Computed values

Calculations on the reaction pyrrole → NC4H4* + H* (by N-H scission) on bare Mo(110) (1.12 nm² cell) with r²SCAN+rVV10 (remark: not checked against measurements) yield a reaction energy with the products still adsorbed and the surface annealed, referenced to the separated reactants of -2.99 eV.

With optB88-vdW//r²SCAN+rVV10, we obtain for the reaction Si-H* + GeCl4 → Si-GeCl3* + HCl on Si(100)-(2×1) with H-Si-Si-H surface dimers (one H per dimer atom) (supercell area of 1.18 nm²) (remark: not checked against measurements; other bonds change too) an energy of the adsorbed products relative to the separated reactants of -0.62 eV, a ΔEr for non-interacting reactants going to non-interacting products of -0.42 eV and a reaction energy for desorption of the gaseous product of 0.20 eV.

Calculations on the splitting of an adsorbed C2H6 molecule into 2 CH3 adspecies on Al/Co-terminated CoAl(110) with rev-vdW-DF2 (remark: not checked against measurements) yield a reaction energy E_rxn, non-interacting separate adsorbates of -0.18 eV.

Calculations on CH3C(C)CC(CH3)CO(ads) → CH3C(C)CCCH3(ads) + CO(ads) on Ru(10-11) with RPBE//rev-vdW-DF2 (remark: not checked against measurements) yield a reaction energy E_rxn, non-interacting separate adsorbates of -0.63 eV.

With rev-vdW-DF2//r²SCAN+rVV10, we obtain for the reaction O-[C3H9Si]* + Ru(EtCp)2 → O-Ru(EtCp)* + [C3H9Si]EtCp (Ru(EtCp)2 = bis(ethylcyclopentadienyl)ruthenium) at a full inhibitor layer of (dimethylamino)trimethylsilane (bound by SiMe3(NMe2) + H* → SiC3H9* + C2H7N; 2.7 per nm²) on amorphous Al2O3 with 7.2 OH per nm² (1.11 nm² cell) (remark: not checked against measurements; one patch of a glass that a learned potential made; the slab has a lower form) an energy of the adsorbed products relative to the separated reactants of 3.31 eV and a ΔEr for non-interacting reactants going to non-interacting products of 3.65 eV.

With rev-vdW-DF2//r²SCAN+rVV10, we obtain for the reaction H* + H* → H2(g) (recombinative desorption) at neighbouring atoms of two dimers in one row (Si-H and Si-H) on otherwise clean Si(001)-2×1, with one Ge atom in the nearest like top site that isn't bonded to the site (2.36 nm² cell) (remark: not checked against measurements; a bare dimer is flat rather than buckled in some state) a reaction energy to the separated products of 1.49 eV and a reaction energy to the adsorbed products, before desorption of 1.95 eV.

With rev-vdW-DF2, we obtain for the reaction TiCp2* + H* → Ti(Cp)* + CpH* on Si-terminated C54-TiSi2(111) (remark: this method puts whole depositions too far uphill) a reaction energy E_rxn, non-interacting separate adsorbates of -0.64 eV.

Calculations on the etch step *RhF2 + *F → RhF3(g) (the Rh is an adatom, and takes F from the terrace) on Rh(111) with its terrace covered by 4.0 F per nm² (cell area 0.99 nm²) with rev-vdW-DF2//r²SCAN+rVV10 (remark: not checked against measurements; its electronic state is in doubt; r2SCAN+rVV10's magnetism here may be an artefact; the open-shell product is less sure) yield a reaction energy to the separated products of 3.60 eV, a desorption energy of the gaseous reaction product of 3.19 eV and an energy to desorb the gaseous product from its lowest-energy adsorbed form found of 3.59 eV.

Calculations on the etch step (*O)3Si(CH3) + HF(g) + H2O(g) → (*O)2SiF(CH3) + *OH + H2O(g) (HF breaking the Si-O back bond, with H2O as the proton's relay) on a-SiO2 with a surface Si-CH3 concentration of 4.1 × 10¹⁴ cm⁻² (Si center with bond distances of 1.62, 1.64 and 1.67 Å to O and 1.85 Å to C before reaction, 1.62 Å bond cleaved, 1.45 nm² simulation cell) with r²SCAN+rVV10 (remark: not checked against measurements; may include the release of crowding strain; one patch of a glass that a learned potential made; one site of one small amorphous model) yield a ΣE(isolated products) − ΣE(isolated reactants) of -0.21 eV and a reaction energy before product desorption (relative to isolated reactants) of -0.79 eV.

Calculations on SiH2F2* dissociation to SiHF2* + H* over the Ru/Si-terminated CsCl-type RuSi(110) slab with RPBE//rev-vdW-DF2 (remark: not checked against measurements) yield a reaction energy E_rxn, non-interacting separate adsorbates of 0.05 eV.

Calculations on Rh(CH2CHCH2)(CO)2* dissociation into Rh(CO)2* and CH2CHCH2* on the Al/Rh-terminated RhAl(110) surface with optB88-vdW//rev-vdW-DF2 (remark: this method puts whole depositions too far uphill) yield a reaction energy E_rxn, non-interacting separate adsorbates of -0.26 eV.

With optB88-vdW//r²SCAN+rVV10, we obtain for the reaction [C4H9S]* + HfI4 → I* + [C4H9S]HfI3 at a full inhibitor layer of butanethiol (bound by BuSH + OH* → C4H9S* + H2O; 3.3 per nm²) on amorphous HfO2 with 6.7 OH per 100 Å² of surface (supercell area of 1.19 nm²) (remark: not checked against measurements; one patch of a glass that a learned potential made) a ΔEr for non-interacting reactants going to non-interacting products of 0.15 eV.